First-principles data

r2SCAN predicts that tetragonal Hf5Pt4Au in P4/mmm, tetragonal has a K0 of 182 GPa. PBEsol gives Pt5Cu2Ni in R-3m a near-Fermi-level density of states (DOS, window half-width ≈ 0.2 eV) of 1.131 states/eV per atom, a spin polarization ratio near the Fermi energy of -4.48 % and a largest single-site spin moment (m_max) of 0.470 Bohr magnetons.